HfPtSe2Te2 (P2/m)
functional: RPBE
remark: doubtful: it includes the strain energy of another functional's geometry
E$_{form}$: -0.54 eV/atom

GaN, 2D sheet
functional: PBEsol+D3
lowest optical-branch frequency at the BZ center (negative for an imaginary mode): 257.6 cm-1

Ca2CdZn2O5 (R3m)
functional: MACE-MPA-0 (machine-learned potential)
E$_{form}$: -1.97 eV/atom

TiMoAlC (P$\bar{3}$m1), +3% (0001) biaxial strain
functional: r²SCAN+rVV10
volume per atom: 13.9 Å^3/atom

Ni$_{2}$PCl (P$\bar{4}$m2), +1% (001) biaxial strain
functional: MACE-MPA-0 (machine-learned potential)
lowest optical-branch frequency at the BZ center (negative for an imaginary mode): 95.39 cm-1

ZrWS$_{4}$ (P$\bar{6}$m2), -1% (0001) biaxial strain
functional: PBE+D3(BJ)
lattice constant a: 3.295 Å
unit-cell parameter c: 12.09 Å
theoretical density: 5.891 g/cc
average nearest-neighbor distance ⟨d$_{NN}$⟩: 2.475 Å
shortest bond length from S to its first coordination sphere: 2.438 Å
distance from S to its farthest first-shell neighbor: 2.513 Å

HfSiC$_{2}$ (R3m)
functional: DFT (r2SCAN)
lowest optical-branch frequency at the BZ center (negative for an imaginary mode): 140.6 cm-1
mean high-frequency relative permittivity: 10.53
static refractive index n(0) averaged over directions: 3.245

Al$_{3}$As$_{2}$Sb (P3m1), +1% (0001) biaxial strain
functional: DFT-PBEsol
remark: without LO-TO splitting
highest Γ-point phonon frequency: 368 cm-1